First-principles data

* trigonal SbGa₃N₃As (No. 156): rSCAN (remark: doubtful: it includes the strain energy of another functional's geometry) formation enthalpy -0.01 eV/atom
* wurtzite ZnO (P63mc): r2SCAN calculated Eg^dir 1.222 eV [experiment: band gap 3.3 eV (adamantine, 300 K)]
* TaMoN2 (P-6): LDA average volume per atom 10.8 Å3/atom
* orthorhombic Cd₂Hg₃S₃Se₂ (No. 44), -1.2% biaxial strain in the (001) plane: PBEsol average volume per atom 26.3 Å3/atom
* cubic GaAs₂ (No. 205): r2SCAN (remark: doubtful) D(E) averaged from about 0.4 eV below to about 0.4 eV above EF 0.490 states/eV per atom
* tetragonal Ba₃NiO₄ (No. 139): PET-MAD-S 1.6 (machine-learned potential) G_VRH 32.89 GPa, polycrystalline Young's modulus (Hill) 88.01 GPa, elastic stiffness coefficient c11 197.4 GPa, elastic stiffness coefficient c12 103.1 GPa, elastic stiffness coefficient c13 39.09 GPa, elastic stiffness coefficient c33 114.5 GPa
* SeO2 (C2/c): AFQMC E_coh 3.275 eV/atom
* C3IN (P21/m), at 3 GPa: LDA average volume per atom 16.4 Å3/atom